* one Sr atom on free-standing graphene with a trivacancy: HSE06+rVV10 on r²SCAN+rVV10 geometries (remark: the same calculation in r2SCAN+rVV10 missed its lab check; the saddle is unconfirmed) energy at the penetration transition state, referenced to the free atom -1.46 eV, energy relative to an adatom on the pristine sheet at the transition state for passing through -0.45 eV
* single Br atom on freestanding graphene with one O-substituted nanopore (six-carbon ring removed, all 6 rim C atoms replaced): rev-vdW-DF2 on r²SCAN+rVV10 geometries (remark: r2SCAN+rVV10 missed the one such barrier measured; partly strain, at r2SCAN+rVV10's lattice constant) E<sub>TS</sub> for permeation (relative to the free atom) 0.39 eV, energy relative to ½ Br2 (at the transition state for passing through) 1.63 eV
* one Ta atom on free-standing monolayer 1T-PtS2 with two S vacancies, one in each face and as close as they can be: rev-vdW-DF2 on r²SCAN+rVV10 geometries (remark: the same calculation in r2SCAN+rVV10 missed its lab check; may not be converged; the empty opening is metastable) energy at the penetration transition state, referenced to the free atom -6.61 eV
* one Rh adatom on unsupported monolayer 1H-MoS<sub>2</sub> with both S sites of one vertical column occupied by O: r²SCAN+rVV10 (remark: this method missed its lab check) energy at the penetration transition state, referenced to the free atom 0.64 eV, energy change on moving one Rh atom from the bulk to the transition state for crossing the sheet 6.43 eV, energy relative to an adatom on the pristine sheet at the transition state for passing through 3.62 eV
* one Na atom on free-standing graphene with a single C vacancy, at 6% biaxial tension: HSE06+rVV10 on r²SCAN+rVV10 geometries (remark: the same calculation in r2SCAN+rVV10 missed its lab check; the saddle is unconfirmed) energy at the penetration transition state, referenced to the free atom 0.41 eV, energy relative to an adatom on the pristine sheet at the transition state for passing through 1.77 eV
* lone zirconium adatom on suspended monolayer 1H-MoS<sub>2</sub> with one oxygen dopant replacing an S atom of the upper face: HSE06+rVV10 on r²SCAN+rVV10 geometries (remark: the same calculation in r2SCAN+rVV10 missed its lab check) energy at the penetration transition state, referenced to the free atom -1.90 eV, energy relative to an adatom on the pristine sheet at the transition state for passing through 1.23 eV
* one W atom on free-standing graphene with a single C vacancy whose 3 rim atoms are replaced by N: r²SCAN+rVV10 (remark: this method missed its lab check) energy at the penetration transition state, referenced to the free atom -2.75 eV, energy change on moving one W atom from the bulk to the transition state for crossing the sheet 5.61 eV, energy relative to an adatom on the pristine sheet at the transition state for passing through -2.16 eV
* one Pt atom on free-standing pristine monolayer 1T-PtSe2: RPBE on r²SCAN+rVV10 geometries (remark: the same calculation in r2SCAN+rVV10 missed its lab check) energy at the penetration transition state, referenced to the free atom -1.04 eV